First-principles data

Crystal & Space group & System & Functional & Remark & Result \\
\hline
α-RbC₂N₃ & - & neutral native nitrogen interstitial (Nᵢ), 24-atom cell, μi = μi(pure element) & PBE & doubtful: it includes the strain energy of another functional's geometry & energy of formation 2.4 eV \\
vanadium(III) oxide chloride (VOCl) & #59 & 2D slab, 1-layer-thick film & r²SCAN & - & largest single-site spin moment (m_max) 1.873 μB \\
LiAg3 & Pm-3m & - & PBEsol & - & mean atomic volume 16 Å³ per atom \\
InGa₂P₂Sb(112̄0) surface & #156 & 4.1 Å thin film & revPBE & - & ionisation energy 5.1 eV \\
MnFeCo₂ intermetallic & #99 & - & SevenNet-0 (machine-learned potential) & - & minimum optical phonon frequency ω_min at the Γ point (imaginary modes negative) 126.0 1/cm \\
Ge₂Sc₂Se₂Te₃(0 1 0) surface & #8 & 11.4 Å thin film & PET-MAD-S 1.6 (machine-learned potential) & - & surface energy σ 0.2 J m-2 \\
gallium antimonide (GaSb) & #119 & (1 0 0) surface plane, 16.6 Å thin film & PBEsol & - & electronic density of states near the Fermi level (within about 0.2 eV) 0.423 states/eV per atom \\
ordered Sn₀.₈₇₅Ge₀.₁₂₅ & #215 & substitutional gallium impurity at the germanium site (Ga_Ge), 1 out of 4 & PBE & - & lattice parameter a 6.544 angstrom; average distance from the impurity site to the 4 nearest atoms 2.713 angstrom; relative change in volume per atom -0.170 % \\
chromium(II) selenide (CrSe) & #194 & (112̄0) surface plane, 7.4 Å thin film & PBEsol & not the ground state & surface energy σ 0.7 J m-2 \\
vanadium tin selenide VSnSe₄ & #10 & - & optB88-vdW & - & net spin moment 0.1 μB per atom \\
Ge₂SiC & #25 & substitutional aluminum impurity at the carbon site (Al_C), 1 out of 8 & GFN1-xTB (tight binding) & - & electronic density of states near the Fermi level (within about 0.4 eV) 0.167 states/eV per atom \\
hafnium titanium niobium nitride Hf₂TiNbN₄ & #10 & substitutional bismuth impurity at the hafnium site (Bi_Hf) (site 2 of 2), 1 out of 8 & PBE & - & electronic density of states near the Fermi level (within about 0.4 eV) 0.391 states/eV per atom \\
WTaSe₃Te & #156 & neutral native tellurium interstitial (Teᵢ), 24-atom cell, μi = μi(pure element) & vdW-DF-cx & doubtful: it includes the strain energy of another functional's geometry & energy of formation 3.6 eV \\
PtSeTe & #156 & - & PBE & - & electronic density of states near the Fermi level (within about 0.2 eV) 0.327 states/eV per atom; avg. Fermi velocity vF 4.839 10⁵ m/s \\
manganese aluminum germanide (MnAlGe) & - & thin (100)-oriented layer, ~10 Å thick & r²SCAN & - & net spin moment 0.9 μB per atom \\
ordered Cd₀.₅Zn₀.₅O(112̄0) surface & #156 & 5.2 Å thin film & MACE-MPA-0+D3(BJ) (machine-learned potential) & - & surface energy σ 0.9 J m-2 \\
2H-WSSe & - & 2D slab, 2 monolayers & LDA & doubtful & EA 3.6 eV \\
ordered WS₁.₅Se₀.₅ & #6 & 2D slab, 1-layer-thick film & rev-vdW-DF2 & doubtful & ionisation energy 5.9 eV \\
InGaSeTe & #160 & - & MACE-MPA-0+D3(BJ) (machine-learned potential) & - & mean atomic volume 29 Å³ per atom \\
W₂MoS₅Se & #8 & 2D slab, 2 monolayers & PBE+D3(BJ) & - & hole effective mass mh* harmonically averaged over directions 0.945 m_e \\
rubidium silver fluoride RbAgF₃ & #140 & - & PBEsol & - & electronic density of states near the Fermi level (within about 0.4 eV) 0.255 states/eV per atom \\
Mg₂PCl & #160 & substitutional tellurium impurity at the chlorine site (Te_Cl), 1 out of 7 & PBE & doubtful: the moment doesn't fit the electron count, so bands are partly filled on this k-mesh & total magnetic moment per cell 0.556 μB; largest single-site spin moment (m_max) 0.039 μB \\
CdZn₄S₄Te(112̄0) surface & #160 & 8.0 Å thin film & PBE+D3(BJ) & - & ionisation energy 5.6 eV \\
cadmium magnesium zinc selenide CdMg₄ZnSe₆ & #156 & - & r2SCAN+D4 & - & hole effective mass mh* harmonically averaged over directions 0.540 m_e; energy relative to the composition-weighted average of CdZn₅Se₆ and CdMg₅Se₆ in their P3m1 forms 8.675 meV per atom \\